Calculated properties

When a (10-10)-oriented wurtzite indium nitride surface (12.3 Å thick) is calculated with DFT (PBE), the ionization energy is 4.99 eV. We ran DFT (LDA) on NbWTe4 (Cm) and found that its formation energy is -0.21 eV/atom. Experimentally, Co (Fm-3m) has a = 3.544 Å (fcc, high-temperature phase). We ran DFT (PBE) on Co (Fm-3m) and found that its lattice constant a is 3.521 Å. We ran PET-MAD-S 1.6 (machine-learned potential) on Al substituting for Si (3-fold site) in SiSn (Ama2) (1 in 16) and found that its substitution energy is -0.45 eV. We ran PET-OMat-S (machine-learned potential) on RuNiSi2 (ruthenium nickel silicide) (P4/mmm, no. 123) (remark: without LO-TO splitting) and found that its highest zone-center phonon frequency is 434 cm-1. We ran PET-OMat-S (machine-learned potential) on TiNbFe4 (P63mc) and found that its shear modulus (Hill average) is 64.65 GPa, its Young's modulus (Hill average) is 164.5 GPa, its elastic constant C11 is 205.3 GPa, its elastic constant C12 is 64.09 GPa, its elastic constant C13 is 76.52 GPa and its elastic constant C33 is 245.4 GPa. When the (11-20) surface of MnCoSn (P63/mmc) (4.3 Å film) is calculated with DFT (PBEsol), the surface energy is 1.34 J/m2. We ran DFT (PBEsol) on a (001)-oriented manganese phosphide surface (Pnma, no. 62) (11.6 Å thick) (remark: doubtful) and found that its density of states within about 0.2 eV of the Fermi level is 1.263 states/eV per atom. When the Mn-Co-Sn compound Mn3Co3Sn2 (Amm2, no. 38) is calculated with DFT (PBEsol), the density of states within about 0.4 eV of the Fermi level is 1.134 states/eV per atom, the spin polarisation near the Fermi level is -31.02 % and the largest spin moment on one atom is 2.522 μB. When the (010) face of SnPb2Mg3Se6 (tin lead magnesium selenide) (C2/m, no. 12) (18.5 Å thick) is calculated with DFT (PBE), the ionization energy is 4.08 eV. We ran rSCAN on a neutral missing arsenic atom (next to 3 Al and 1 Ga) in GaAl2As3 (gallium aluminum arsenide) (P3m1, no. 156) (simulation box of 24 atoms) (remark: doubtful: the moment doesn't fit the electron count, so bands are partly filled on this k-mesh) and found that its net spin moment of the cell is 0.889 μB and its largest spin moment on one atom is 0.062 μB. When a (11-20)-oriented WSiC2 surface (P6_3mc, no. 186) (7.7 Å thick) is calculated with PET-MAD-S 1.6 (machine-learned potential), the surface energy is 2.29 J/m2. We ran MACE-MPA-0+D3(BJ) (machine-learned potential) on Hf3TiO8 (Immm) and found that its energy of mixing from TiO2 and HfO2 in the P42/mnm structure is 22.39 meV/atom. When SrHfBi4Sb2 (strontium hafnium bismuth antimonide) (P-4m2, no. 115) is calculated with PET-OMat-S (machine-learned potential), the formation energy is -0.15 eV/atom. We ran DFT (PBEsol) on InGa3As3Sb (Cm, no. 8) and found that its formation energy is -0.20 eV/atom. We ran PBE+D3(BJ) on Bi4Sb4Se6TeS5 (Pm, no. 6) and found that its calculated band gap is 0.34 eV. We ran DFT (PBE) on a slab model of the (010) surface of zirconium monosilicide (approximately 10 Å thick) and found that its calculated band gap is 0.00 eV. When HfZrSi2SeS (P4mm, no. 99) is calculated with PET-OMAD-S (machine-learned potential), the volume is 17.1 Å³/atom. When phosphorus on the selenium site in Al4SeS3 (P3m1, no. 156) (1 out of 4) is calculated with PBE+D3(BJ), the lattice constant a is 3.602 Å, the lattice constant c is 15.71 Å, the mean distance from the doped site to its 3 nearest neighbours is 2.286 Å and the change in volume per atom is -0.375 %. Experimentally, Te (P3121) has a work function of 4.7 eV (contact potential). When a (0001)-oriented trigonal tellurium surface (P3_221, no. 154) (17.9 Å thick) is calculated with DFT (r2SCAN), the work function is 4.82 eV. We ran DFT (LDA) on MgZnSi2N4 (P2_1, no. 4) (remark: doubtful: it includes the strain energy of another functional's geometry) and found that its formation energy is -1.31 eV/atom. In experiments on Zn (P63/mmc), a = 2.665, c = 4.947 Å (hcp, 298 K) and the density is 7.133 g/cm³ (at STP). We ran DFT (PBE) on hcp zinc (P6_3/mmc, no. 194) and found that its lattice constant a is 2.655 Å, its lattice constant c is 4.910 Å, its density is 7.247 g/cm³, its mean distance to the nearest neighbour is 2.655 Å and its shortest distance between two atoms is 2.655 Å. We ran HSE03 on the (001) surface of monoclinic HfO2 (P21/c) (5.2 Å film) (remark: doubtful: the cells may differ in a second way, such as a distortion that only some of them made, so their differences needn't come from the stated change) and found that its ionization energy is 8.07 eV. When a (110)-oriented chalcopyrite silver gallium sulfide surface (4.1 Å thick) is calculated with DFT (PBE), the surface energy is 0.28 J/m2.